Relaxed structures from a DFT study of CH3 adsorbed on Si-terminated tetragonal MoSi2(112) precovered with 2.4 (CH3)3CN per nm²

They can include metastable forms and reference structures, such as a clean host or a free molecule. Learned potentials proposed many of the starting structures, and made any amorphous part.

A slab (C17H39Mo32N4Si80), relaxed in rev-vdW-DF2 with the first 64 atoms held:
172
Lattice="12.8556 0 0 -0.0108 12.8556 0 0 0 25" pbc="T T F"
Si 0.033 0.033 6
Si 6.461 0.033 6
Si 3.244 3.247 6
Si 9.672 3.247 6
Si 0.028 6.461 6
Si 6.456 6.461 6
Si 3.239 9.675 6
Si 9.667 9.675 6
Si 4.03 0.817 6.673
Si 10.458 0.817 6.673
Si 0.814 4.031 6.673
Si 7.242 4.031 6.673
Si 4.025 7.245 6.673
Si 10.453 7.245 6.673
Si 0.808 10.459 6.673
Si 7.236 10.459 6.673
Mo 1.63 1.631 7.321
Mo 8.058 1.631 7.321
Mo 4.841 4.845 7.321
Mo 11.269 4.845 7.321
Mo 1.624 8.059 7.321
Mo 8.052 8.059 7.321
Mo 4.836 11.273 7.321
Mo 11.263 11.273 7.321
Si 5.657 2.445 7.968
Si 12.085 2.445 7.968
Si 2.44 5.659 7.968
Si 8.868 5.659 7.968
Si 5.652 8.873 7.968
Si 12.079 8.873 7.968
Si 2.435 12.087 7.968
Si 8.863 12.087 7.968
Si 0.015 0.015 8.641
Si 6.443 0.015 8.641
Si 3.226 3.229 8.641
Si 9.654 3.229 8.641
Si 0.01 6.443 8.641
Si 6.438 6.443 8.641
Si 3.221 9.657 8.641
Si 9.649 9.657 8.641
Mo 4.042 0.829 9.289
Mo 10.47 0.829 9.289
Mo 0.826 4.043 9.289
Mo 7.253 4.043 9.289
Mo 4.037 7.257 9.289
Mo 10.465 7.257 9.289
Mo 0.82 10.471 9.289
Mo 7.248 10.471 9.289
Si 1.642 1.643 9.937
Si 8.069 1.643 9.937
Si 4.853 4.857 9.937
Si 11.281 4.857 9.937
Si 1.636 8.071 9.937
Si 8.064 8.071 9.937
Si 4.847 11.285 9.937
Si 11.275 11.285 9.937
Si 5.639 2.427 10.609
Si 12.066 2.427 10.609
Si 2.422 5.641 10.609
Si 8.85 5.641 10.609
Si 5.633 8.855 10.609
Si 12.061 8.855 10.609
Si 2.417 12.069 10.609
Si 8.845 12.069 10.609
Mo 0.023 0.018 11.289
Mo 6.451 0.017 11.29
Mo 3.233 3.235 11.29
Mo 9.661 3.23 11.281
Mo 0.017 6.446 11.292
Mo 6.44 6.442 11.309
Mo 3.221 9.663 11.273
Mo 9.654 9.66 11.284
Si 4.025 0.801 11.855
Si 10.455 0.798 11.866
Si 0.815 4.049 11.878
Si 7.238 4.042 11.873
Si 4.021 7.238 11.88
Si 10.447 7.233 11.859
Si 0.803 10.47 11.881
Si 7.235 10.466 11.88
Si 1.63 1.594 12.629
Si 8.059 1.587 12.629
Si 1.63 8.02 12.641
Si 8.047 8.019 12.637
Si 4.798 4.842 12.699
Si 11.229 4.835 12.683
Si 4.801 11.27 12.693
Si 11.223 11.265 12.7
Mo 5.633 8.859 13.147
Mo 5.638 2.418 13.158
Mo 12.066 2.42 13.154
Mo 2.423 5.65 13.226
Mo 8.844 5.618 13.186
Mo 12.063 8.852 13.16
Mo 8.832 12.048 13.192
Mo 2.401 12.057 13.192
Si 12.699 6.502 13.847
Si 3.262 9.65 13.842
Si 6.265 0.074 13.859
Si 12.681 0.07 13.853
Si 3.273 3.241 13.9
Si 9.692 3.22 13.881
Si 6.227 6.51 13.892
Si 9.671 9.645 13.892
Si 0.931 3.772 14.336
Si 7.36 3.77 14.342
Si 3.949 0.844 14.362
Si 10.372 0.843 14.39
Si 10.376 7.27 14.366
Si 0.927 10.207 14.377
Si 7.334 10.214 14.361
Si 3.933 7.335 14.586
N 0.849 5.487 14.946
N 7.337 5.502 14.928
N 0.876 11.957 14.939
N 7.305 11.951 14.948
H 1.596 7.724 16.133
H 2.082 1.232 16.233
H 8.517 1.215 16.257
H 0.312 1.444 16.345
H 6.983 7.824 16.264
H 6.747 1.428 16.366
H 9.589 5.144 16.418
C 0.864 5.695 16.448
C 7.485 5.699 16.427
H 8.718 7.49 16.409
C 0.963 12.222 16.434
C 7.397 12.204 16.443
H 2.999 5.231 16.511
C 4.072 7.818 16.463
H 3.072 11.675 16.516
H 9.51 11.679 16.528
H 5.311 5.645 16.641
H 11.555 5.573 16.584
H 12.739 7.634 16.581
H 3.421 8.685 16.645
C 7.599 0.837 16.735
C 1.166 0.856 16.715
H 5.102 8.146 16.654
H 5.231 12.303 16.675
H 11.653 12.324 16.667
H 12.372 4.005 16.827
C 0.875 7.192 16.765
C 7.72 7.174 16.754
H 8.499 3.801 16.851
H 1.948 3.87 16.944
H 6.107 4.086 16.93
H 1.958 10.344 16.931
H 8.415 10.321 16.902
H 5.901 10.661 16.862
H 12.323 10.681 16.86
C 8.668 4.885 16.957
C 2.073 4.963 17.036
C 12.435 5.086 17.029
C 2.13 11.429 17.026
C 8.567 11.408 17.024
C 6.197 5.174 17.081
C 6.08 11.727 17.075
C 12.502 11.749 17.068
H 3.808 7.04 17.189
H 1.254 1.018 17.801
H 7.685 0.992 17.822
H 7.664 7.333 17.842
H 1.138 7.361 17.821
H 8.81 5.102 18.028
H 2.178 5.201 18.106
H 12.404 5.243 18.119
H 8.658 11.617 18.101
H 2.232 11.662 18.097
H 6.203 5.378 18.163
H 6.11 11.867 18.167
H 12.533 11.894 18.159

A slab (C17H39Mo32N4Si80), relaxed in rev-vdW-DF2 with the first 64 atoms held:
172
Lattice="12.8556 0 0 -0.0108 12.8556 0 0 0 25" pbc="T T F"
Si 0.033 0.033 6
Si 6.461 0.033 6
Si 3.244 3.247 6
Si 9.672 3.247 6
Si 0.028 6.461 6
Si 6.456 6.461 6
Si 3.239 9.675 6
Si 9.667 9.675 6
Si 4.03 0.817 6.673
Si 10.458 0.817 6.673
Si 0.814 4.031 6.673
Si 7.242 4.031 6.673
Si 4.025 7.245 6.673
Si 10.453 7.245 6.673
Si 0.808 10.459 6.673
Si 7.236 10.459 6.673
Mo 1.63 1.631 7.321
Mo 8.058 1.631 7.321
Mo 4.841 4.845 7.321
Mo 11.269 4.845 7.321
Mo 1.624 8.059 7.321
Mo 8.052 8.059 7.321
Mo 4.836 11.273 7.321
Mo 11.263 11.273 7.321
Si 5.657 2.445 7.968
Si 12.085 2.445 7.968
Si 2.44 5.659 7.968
Si 8.868 5.659 7.968
Si 5.652 8.873 7.968
Si 12.079 8.873 7.968
Si 2.435 12.087 7.968
Si 8.863 12.087 7.968
Si 0.015 0.015 8.641
Si 6.443 0.015 8.641
Si 3.226 3.229 8.641
Si 9.654 3.229 8.641
Si 0.01 6.443 8.641
Si 6.438 6.443 8.641
Si 3.221 9.657 8.641
Si 9.649 9.657 8.641
Mo 4.042 0.829 9.289
Mo 10.47 0.829 9.289
Mo 0.826 4.043 9.289
Mo 7.253 4.043 9.289
Mo 4.037 7.257 9.289
Mo 10.465 7.257 9.289
Mo 0.82 10.471 9.289
Mo 7.248 10.471 9.289
Si 1.642 1.643 9.937
Si 8.069 1.643 9.937
Si 4.853 4.857 9.937
Si 11.281 4.857 9.937
Si 1.636 8.071 9.937
Si 8.064 8.071 9.937
Si 4.847 11.285 9.937
Si 11.275 11.285 9.937
Si 5.639 2.427 10.609
Si 12.066 2.427 10.609
Si 2.422 5.641 10.609
Si 8.85 5.641 10.609
Si 5.633 8.855 10.609
Si 12.061 8.855 10.609
Si 2.417 12.069 10.609
Si 8.845 12.069 10.609
Mo 0.027 0.014 11.28
Mo 6.453 0.017 11.264
Mo 3.22 3.246 11.296
Mo 9.665 3.229 11.304
Mo 0.019 6.44 11.306
Mo 6.43 6.455 11.283
Mo 3.225 9.653 11.286
Mo 9.657 9.659 11.287
Si 4.032 0.814 11.868
Si 10.458 0.815 11.865
Si 0.829 4.006 11.863
Si 7.23 4.032 11.87
Si 4.004 7.264 11.867
Si 10.444 7.26 11.884
Si 0.818 10.441 11.894
Si 7.222 10.451 11.852
Si 11.234 4.805 12.611
Si 11.272 11.221 12.626
Si 1.607 1.61 12.698
Si 8.024 1.608 12.692
Si 4.845 4.815 12.656
Si 1.596 8.041 12.705
Si 8.012 8.067 12.704
Si 4.836 11.269 12.672
Mo 2.424 12.058 13.142
Mo 8.847 12.053 13.147
Mo 5.634 2.429 13.153
Mo 12.068 2.389 13.193
Mo 2.414 5.639 13.218
Mo 8.837 5.643 13.157
Mo 12.05 8.833 13.191
Mo 5.613 8.862 13.181
Si 6.474 0.021 13.864
Si 3.329 3.043 13.851
Si 9.417 3.285 13.871
Si 0.03 6.449 13.921
Si 6.481 6.436 13.863
Si 3.004 9.728 13.859
Si 9.476 9.716 13.863
Si 0.038 12.85 13.873
Si 10.559 0.555 14.326
Si 0.619 4.113 14.309
Si 4.163 7.067 14.329
Si 4.121 0.631 14.384
Si 10.541 7.019 14.353
Si 7.184 10.467 14.364
Si 0.712 10.505 14.467
Si 7.101 4.07 14.557
N 10.514 2.281 14.913
N 4.106 8.794 14.942
N 2.324 4.053 14.957
N 10.525 8.749 14.957
H 4.689 4.153 16.131
H 11.601 4.398 16.207
H 5.274 10.995 16.151
H 9.854 4.549 16.332
H 11.672 10.895 16.274
H 3.505 11.156 16.325
C 10.597 2.491 16.411
C 4.233 9.096 16.427
H 9.894 11.053 16.384
H 12.728 2.123 16.459
H 8.426 2.204 16.528
C 2.572 4.079 16.456
C 7.093 4.346 16.47
H 3.966 5.739 16.497
H 12.745 8.53 16.531
H 6.362 8.662 16.476
C 10.618 8.996 16.453
H 1.741 2.045 16.566
H 3.502 2.119 16.732
C 10.715 3.984 16.71
C 3.938 4.667 16.741
H 6.5 5.242 16.701
H 1.381 5.895 16.673
H 8.454 9.032 16.694
H 2.074 9.157 16.719
C 10.765 10.488 16.75
C 4.388 10.597 16.67
H 11.756 0.679 16.818
H 8.106 4.527 16.846
H 11.687 7.14 16.9
H 5.344 7.269 16.91
H 9.167 7.408 16.876
H 2.786 7.538 16.946
H 9.376 0.776 16.975
C 11.823 1.77 16.967
C 9.337 1.874 17.043
C 2.564 2.635 16.988
H 6.664 3.494 17.018
C 11.811 8.229 17.027
C 5.444 8.361 17.001
H 0.519 4.403 17.142
C 9.319 8.479 17.09
C 2.947 8.613 17.113
C 1.494 4.91 17.151
H 4.511 10.781 17.749
H 10.805 4.157 17.794
H 4.199 4.543 17.804
H 10.845 10.642 17.838
H 11.914 1.962 18.047
H 9.262 2.153 18.105
H 2.468 2.64 18.085
H 11.899 8.435 18.105
H 5.551 8.602 18.07
H 1.776 5.067 18.204
H 9.349 8.618 18.182
H 3.007 8.791 18.198

A slab (C17H39Mo32N4Si80), relaxed in rev-vdW-DF2 with the first 64 atoms held:
172
Lattice="12.8556 0 0 -0.0108 12.8556 0 0 0 25" pbc="T T F"
Si 0.033 0.033 6
Si 6.461 0.033 6
Si 3.244 3.247 6
Si 9.672 3.247 6
Si 0.028 6.461 6
Si 6.456 6.461 6
Si 3.239 9.675 6
Si 9.667 9.675 6
Si 4.03 0.817 6.673
Si 10.458 0.817 6.673
Si 0.814 4.031 6.673
Si 7.242 4.031 6.673
Si 4.025 7.245 6.673
Si 10.453 7.245 6.673
Si 0.808 10.459 6.673
Si 7.236 10.459 6.673
Mo 1.63 1.631 7.321
Mo 8.058 1.631 7.321
Mo 4.841 4.845 7.321
Mo 11.269 4.845 7.321
Mo 1.624 8.059 7.321
Mo 8.052 8.059 7.321
Mo 4.836 11.273 7.321
Mo 11.263 11.273 7.321
Si 5.657 2.445 7.968
Si 12.085 2.445 7.968
Si 2.44 5.659 7.968
Si 8.868 5.659 7.968
Si 5.652 8.873 7.968
Si 12.079 8.873 7.968
Si 2.435 12.087 7.968
Si 8.863 12.087 7.968
Si 0.015 0.015 8.641
Si 6.443 0.015 8.641
Si 3.226 3.229 8.641
Si 9.654 3.229 8.641
Si 0.01 6.443 8.641
Si 6.438 6.443 8.641
Si 3.221 9.657 8.641
Si 9.649 9.657 8.641
Mo 4.042 0.829 9.289
Mo 10.47 0.829 9.289
Mo 0.826 4.043 9.289
Mo 7.253 4.043 9.289
Mo 4.037 7.257 9.289
Mo 10.465 7.257 9.289
Mo 0.82 10.471 9.289
Mo 7.248 10.471 9.289
Si 1.642 1.643 9.937
Si 8.069 1.643 9.937
Si 4.853 4.857 9.937
Si 11.281 4.857 9.937
Si 1.636 8.071 9.937
Si 8.064 8.071 9.937
Si 4.847 11.285 9.937
Si 11.275 11.285 9.937
Si 5.639 2.427 10.609
Si 12.066 2.427 10.609
Si 2.422 5.641 10.609
Si 8.85 5.641 10.609
Si 5.633 8.855 10.609
Si 12.061 8.855 10.609
Si 2.417 12.069 10.609
Si 8.845 12.069 10.609
Mo 0.022 0.009 11.29
Mo 6.457 0.019 11.283
Mo 3.233 3.232 11.259
Mo 9.663 3.232 11.29
Mo 6.448 6.449 11.288
Mo 0.006 6.454 11.302
Mo 3.218 9.668 11.286
Mo 9.652 9.661 11.302
Si 4.016 0.808 11.852
Si 10.471 0.797 11.856
Si 0.813 4.023 11.862
Si 7.238 4.031 11.862
Si 4.015 7.244 11.866
Si 10.467 7.218 11.861
Si 0.788 10.476 11.863
Si 7.225 10.478 11.889
Si 8.063 1.587 12.628
Si 1.609 8.026 12.642
Si 8.016 8.023 12.605
Si 1.626 1.633 12.694
Si 4.809 4.827 12.685
Si 11.248 4.822 12.725
Si 4.8 11.287 12.711
Si 11.247 11.26 12.71
Mo 5.638 2.409 13.146
Mo 2.413 5.635 13.146
Mo 12.091 2.416 13.173
Mo 8.839 5.612 13.198
Mo 5.612 8.854 13.173
Mo 12.041 8.864 13.204
Mo 2.398 12.07 13.179
Mo 8.841 12.055 13.211
Si 3.244 3.243 13.823
Si 6.216 6.498 13.84
Si 6.273 0.064 13.859
Si 12.721 0.091 13.87
Si 9.681 3.242 13.892
Si 0.081 6.206 13.885
Si 3.252 9.668 13.887
Si 9.66 9.666 13.904
Si 7.324 3.778 14.323
Si 10.243 7.341 14.304
Si 0.943 10.26 14.328
Si 4.002 0.806 14.363
Si 10.385 0.875 14.35
Si 3.858 7.285 14.394
Si 7.331 10.213 14.39
Si 0.936 3.864 14.556
N 7.242 5.498 14.931
N 11.958 7.328 14.933
N 0.916 11.972 14.962
N 7.329 11.963 14.95
H 2.176 1.284 16.052
H 8.548 1.259 16.207
H 0.424 1.456 16.341
H 1.43 6.951 16.331
H 8.47 7.472 16.306
H 1.108 8.686 16.286
H 11.479 9.549 16.349
H 6.777 1.446 16.354
C 7.23 5.695 16.435
C 12.162 7.481 16.425
H 6.729 7.816 16.41
H 3.25 11.791 16.397
C 7.458 12.234 16.441
C 1.129 12.273 16.436
C 1.255 3.971 16.458
H 9.581 11.739 16.493
C 1.328 0.908 16.642
H 9.243 4.86 16.561
H 12.022 5.3 16.586
H 5.059 5.978 16.568
C 7.647 0.871 16.709
H 2.145 3.378 16.707
H 5.582 4.277 16.682
H 1.472 5.012 16.728
C 0.778 7.737 16.737
H 5.302 12.322 16.731
C 7.527 7.153 16.777
H 11.826 12.26 16.759
H 10.234 8.403 16.877
C 11.308 8.641 16.94
H 2.22 10.424 16.887
H 8.51 10.372 16.902
H 5.986 10.683 16.914
H 7.954 3.708 16.975
C 5.839 5.31 16.967
C 2.349 11.515 16.961
C 8.65 11.461 17.009
H 0.415 3.612 17.068
C 8.27 4.762 17.061
H 10.576 6.176 17.12
C 11.673 6.197 17.11
C 6.164 11.753 17.112
H 12.652 10.751 17.242
C 12.738 11.84 17.214
H 1.525 1.119 17.704
H 7.757 1.04 17.792
H 0.933 7.798 17.825
H 7.614 7.281 17.867
H 11.541 8.838 17.998
H 2.505 11.765 18.022
H 8.39 4.989 18.131
H 5.826 5.385 18.066
H 8.757 11.685 18.081
H 12.023 6.154 18.152
H 6.222 11.903 18.201
H 12.802 12.203 18.251
